First-principles data

When tetragonal (P42/nmc) ZrO2 with La on 12.5% of the cation sites and compensating vacancies on 3.12% of the O sites, with the dopants clustered on neighbouring sites (stress-free, Zr28La4O62 cell) is calculated with r2SCAN (remark: the same calculation in r2SCAN+rVV10 missed its lab check; the tetragonal cell is distorted, and is tetragonal only on average), the orientationally averaged static dielectric constant, clamped cell is 35.4, the ε_min^S (static, smallest principal value) is 25.5, the intermediate principal component of the static permittivity tensor (clamped) is 35.1 and the largest principal static dielectric constant at fixed strain is 45.6.
When ZrO2 (polar orthorhombic, No. 29) doped with Al and Ta on 6.25% and 6.25% of the cation sites respectively ((001) thin film under 0% biaxial strain, one quasirandom Zr28Al2Ta2O64 supercell) is calculated with r²SCAN+rVV10 (remark: not checked against measurements), the orientationally averaged static dielectric constant, clamped cell is 25.9, the low-frequency dielectric constant along the growth direction at constant strain is 29.4, the ⟨ε∞⟩ is 5.00, the static dielectric constant along the long a axis at fixed strain is 20.6, the static dielectric constant along b at fixed strain is 27.7 and the ε33^S (static, polar axis c) is 29.4.
When Sc/V co-doped tetragonal ZrO2 (P42/nmc) with 9.38% Sc and 9.38% V on the cation sites (unstressed, disorder represented by a single Zr26Sc3V3O64 quasirandom cell) is calculated with LDA (remark: the same calculation in r2SCAN+rVV10 missed its lab check; the cell is held, and may deform if free), the orientationally averaged static dielectric constant, clamped cell is 38.9, the ε_min^S (static, smallest principal value) is 22.4, the intermediate principal component of the static permittivity tensor (clamped) is 43.9 and the largest principal static dielectric constant at fixed strain is 50.4.
When tetragonal (P42/nmc) HfO2 with Gd on 6.25% of the cation sites, Ce on 3.12% of the cation sites and compensating vacancies on 1.56% of the O sites (stress-free, one quasi-random Hf29Gd2CeO63 cell) is calculated with r²SCAN+rVV10 (remark: this method missed its lab check; the tetragonal cell is distorted, and is tetragonal only on average; the cell is held, and may deform if free; linear only in small fields), the orientationally averaged static dielectric constant, clamped cell is 41.9, the ε_min^S (static, smallest principal value) is 21.2, the intermediate principal component of the static permittivity tensor (clamped) is 42.7 and the largest principal static dielectric constant at fixed strain is 61.8.
When V-doped monoclinic ZrO2 (P21/c) with 12.5% of cation sites doped and charge-compensating cation vacancies on 3.12% of cation sites (unstressed, disorder represented by a single Zr27V4O64 quasirandom cell) is calculated with PBEsol, the orientationally averaged static dielectric constant, clamped cell is 22.7, the ε_min^S (static, smallest principal value) is 18.7, the intermediate principal component of the static permittivity tensor (clamped) is 23.8 and the largest principal static dielectric constant at fixed strain is 25.5.
When Hf0.5Zr0.5O2:Y (Pca2₁, 12.5% cation-site substitution, 3.12% of O sites vacant for charge balance) ((111) thin film under +2% biaxial strain, one quasirandom Hf14Zr14Y4O62 supercell) is calculated with PBEsol (remark: not checked against measurements; the polar phase is strongly distorted; linear only in small fields), the orientationally averaged static dielectric constant, clamped cell is 34.4, the low-frequency dielectric constant along the growth direction at constant strain is 30.2, the static dielectric constant along the long a axis at fixed strain is 26.3, the static dielectric constant along b at fixed strain is 30.8 and the ε33^S (static, polar axis c) is 46.0.
When perovskite-structured SrZrO3 (film orientation (001), biaxial strain +2%, space group Pnma (No. 62), pseudocubic frame with a ≤ b, single domain, temperature 0 K, constant strain) is calculated with r²SCAN+rVV10 with PBEsol's Born charges and ε∞ (remark: not checked against measurements), the orientationally averaged static dielectric constant is 43.5, the out-of-plane static dielectric constant is 31.9, the static dielectric constant along a is 49.3, the b-axis static k value is 49.3 and the c-axis static dielectric constant is 31.9.
When the monoclinic P21/c phase of HfO2 with 3.12 cat.% Si and an uncompensated O-vacancy site fraction of 3.12% (unstressed, disorder represented by a single Hf31SiO62 quasirandom cell) is calculated with r²SCAN+rVV10 (remark: not checked against measurements), the orientationally averaged static dielectric constant, clamped cell is 18.1, the ⟨ε∞⟩ is 4.88, the ε_min^S (static, smallest principal value) is 14.4, the intermediate principal component of the static permittivity tensor (clamped) is 18.0 and the largest principal static dielectric constant at fixed strain is 21.8.